* SnCdSeTe (Pmm2), lattice fixed to that of PbCdSeTe: DFT (PBE) ⟨d_NN⟩ 2.837 Å, average distance from the Sn site to its 4 nearest neighbors 3.039 Å
* ZrWSi4 (F222), lattice fixed to that of TiWSi4: DFT (PBEsol) ⟨d_NN⟩ 2.500 Å, average distance from the Zr site to its 14 nearest neighbors 2.797 Å
* cubic perovskite rubidium germanium iodide, lattice fixed to that of CsGeI3: r2SCAN meta-GGA ⟨d_NN⟩ 3.210 Å, average distance from the Rb site to its 12 nearest neighbors 4.192 Å
* Ti3Cr3Al2C4 (P3m1), lattice fixed to that of Ti3Nb3Al2C4: DFT (PBE) ⟨d_NN⟩ 2.237 Å, d_avg (Cr site to first-shell neighbours) 2.086 Å
* tungsten dioxide (WO2) (P2_1/c), lattice fixed to that of TiO2: DFT (PBE) ⟨d_NN⟩ 2.081 Å, average distance from the W site to its 7 nearest neighbors 2.138 Å
* Pb2Si3C4Ge (P3m1), +1.5% biaxial strain in the (0001) plane, other dimensions held: rev-vdW-DF2 ⟨d_NN⟩ 2.082 Å, d_min(Si–first shell) 1.854 Å, distance from Si to its farthest first-shell neighbor 1.967 Å
* Nb3TaO8 (C222), sheared by +1.5% between the [100] and [001] axes: DFT (PBEsol) ⟨d_NN⟩ 1.985 Å, d_min(O–first shell) 1.958 Å, distance from O to its farthest first-shell neighbor 2.214 Å
* Cd2Zn2STe3 (Pm), lattice fixed to that of Hg2Zn2STe3: DFT (PBEsol) ⟨d_NN⟩ 2.573 Å, average distance from the Cd site to its 4 nearest neighbors 2.732 Å
* Ta2Nb2CN3 (I4/mmm), biaxially strained by +3% in the (001) plane, cell otherwise fixed: r2SCAN meta-GGA ⟨d_NN⟩ 2.199 Å, d_min(Nb–first shell) 2.150 Å, distance from Nb to its farthest first-shell neighbor 2.284 Å
* SnGeSb4Se8, two-dimensional (2D) nanosheet: DFT (PBE) ⟨d_NN⟩ 2.796 Å, separation of the outermost nuclei along the surface normal 10.75 Å, a 4.062 Å, unit cell dimension b 7.033 Å, d_avg (Se site to first-shell neighbours) 2.922 Å
* NbWReS6, two-dimensional (2D) nanosheet, biaxially strained in plane by +2.4%: r2SCAN meta-GGA ⟨d_NN⟩ 2.421 Å, separation of the outermost nuclei along the surface normal 3.135 Å, d_min(S–first shell) 2.395 Å, distance from S to its farthest first-shell neighbor 2.474 Å
* GeSc2Se2Te2, sheet: DFT (PBE) ⟨d_NN⟩ 2.732 Å, separation of the outermost nuclei along the surface normal 11.28 Å, a 3.994 Å, average distance from the Sc site to its 6 nearest neighbors 2.840 Å
* PdNi3Si4 (Pm), uniaxially strained by +3.6% along [001], zero transverse strain: r2SCAN meta-GGA ⟨d_NN⟩ 2.327 Å, d_min(Ni–first shell) 2.259 Å, distance from Ni to its farthest first-shell neighbor 2.866 Å
* AuCuSn2 (R3), biaxially strained by +2% in the (0001) plane, cell otherwise fixed: r2SCAN meta-GGA ⟨d_NN⟩ 2.671 Å, d_min(Cu–first shell) 2.499 Å, distance from Cu to its farthest first-shell neighbor 2.935 Å
* Fe2PtPd (Pmmm), on the lattice of Fe2PtNi: DFT (PBEsol) ⟨d_NN⟩ 2.573 Å, average distance from the Pd site to its 12 nearest neighbors 2.581 Å
* WMoTe4, two-dimensional (2D) nanosheet, biaxially strained in plane by -1.2%: DFT (PBE) ⟨d_NN⟩ 2.732 Å, separation of the outermost nuclei along the surface normal 3.662 Å, d_min(Te–first shell) 2.731 Å, distance from Te to its farthest first-shell neighbor 2.735 Å
* Ti3Cu2Al2 (I4mm), biaxially strained by -4.5% in the (001) plane, cell otherwise fixed: r2SCAN meta-GGA ⟨d_NN⟩ 2.556 Å, d_min(Ti–first shell) 2.640 Å, distance from Ti to its farthest first-shell neighbor 2.809 Å
* Co2PtAl4 (Cm), lattice fixed to that of Co2NiAl4: r2SCAN meta-GGA ⟨d_NN⟩ 2.415 Å, average distance from the Pt site to its 14 nearest neighbors 2.695 Å
* Fe2CoNi (Pmm2), lattice fixed to that of Fe2PdNi: DFT (PBEsol) ⟨d_NN⟩ 2.502 Å, average distance from the Co site to its 12 nearest neighbors 2.574 Å
* WCr3N4 (P-6m2), -2.4% biaxial strain in the (11-20) plane, other dimensions held: DFT (PBE) (remark: doubtful) ⟨d_NN⟩ 2.018 Å, d_min(W–first shell) 2.087 Å, distance from W to its farthest first-shell neighbor 2.100 Å
* Pt2Pd2GeSi3 (Pm), on the lattice of Pt2Ni2GeSi3: DFT (PBE) ⟨d_NN⟩ 2.408 Å, average distance from the Pd site to its 10 nearest neighbors 2.614 Å
* ScTaO4 (P-4m2), on the lattice of YTaO4: DFT (PBE) ⟨d_NN⟩ 2.040 Å, average distance from the Sc site to its 4 nearest neighbors 2.087 Å
* W2IrPt (Pmm2), biaxially strained by -2.25% in the (100) plane, cell otherwise fixed: r2SCAN meta-GGA ⟨d_NN⟩ 2.695 Å, d_min(Pt–first shell) 2.696 Å, distance from Pt to its farthest first-shell neighbor 2.770 Å
* phosphorus (P), two-dimensional (2D) nanosheet, biaxially strained in plane by -0.8%: DFT (PBE) ⟨d_NN⟩ 2.213 Å, separation of the outermost nuclei along the surface normal 2.110 Å, d_min(P–first shell) 2.213 Å, distance from P to its farthest first-shell neighbor 2.258 Å
* W2Mo2SeTe7 (P3m1), sheared by +1.2% between the [1-100] and [0001] axes: rev-vdW-DF2 ⟨d_NN⟩ 2.709 Å, d_min(Te–first shell) 2.731 Å, distance from Te to its farthest first-shell neighbor 2.747 Å
* TaMoSe4 (P-6m2), +3% biaxial strain in the (0001) plane, other dimensions held: PBE+D3(BJ) ⟨d_NN⟩ 2.586 Å, d_min(Ta–first shell) 2.604 Å, distance from Ta to its farthest first-shell neighbor 2.604 Å
* LaCrGe3 (P6_3/mmc), biaxially strained by -3% in the (0001) plane, cell otherwise fixed: DFT (PBEsol) ⟨d_NN⟩ 2.536 Å, d_min(Cr–first shell) 2.424 Å, distance from Cr to its farthest first-shell neighbor 2.424 Å
* In2GaAlO6 (Cm), uniaxially strained by +2.25% along [010], zero transverse strain: DFT-LDA ⟨d_NN⟩ 1.915 Å, d_min(O–first shell) 1.815 Å, distance from O to its farthest first-shell neighbor 2.170 Å
* MgCdZn2O4 (Cm), uniaxially strained by +3% along [010], zero transverse strain: DFT (PBEsol) ⟨d_NN⟩ 2.012 Å, d_min(Zn–first shell) 1.968 Å, distance from Zn to its farthest first-shell neighbor 2.050 Å
* HfV3C4 (C2/m), lattice fixed to that of HfTi3C4: r2SCAN meta-GGA ⟨d_NN⟩ 2.101 Å, average distance from the V site to its 6 nearest neighbors 2.185 Å
* Sr4ICl7 (Pm), lattice fixed to that of Ba4ICl7: DFT-LDA ⟨d_NN⟩ 2.961 Å, average distance from the Sr site to its 9 nearest neighbors 3.231 Å
* AuMnSb (I-4m2), lattice fixed to that of CuMnSb: DFT (PBE) ⟨d_NN⟩ 2.638 Å, average distance from the Au site to its 8 nearest neighbors 2.638 Å